Computed values

According to PBE, Zn5Sn (No. 155) has an a-axis lattice constant of 4.622 Å, a unit-cell parameter c of 18.14 Å, a D_calc of 6.612 g/cm^3 and an avg. NN distance r_NN of 2.681 Å.